| Compound | Symmetry | Functional | Maximum dynamically screened moment of a d shell in the paramagnetic state [μ_B] | Largest instantaneous d-shell magnetic moment [μ_B] |
|---|---|---|---|---|
| PdNi₂O₄ | #65 | PBEsol+DMFT | 1.888 | 1.919 |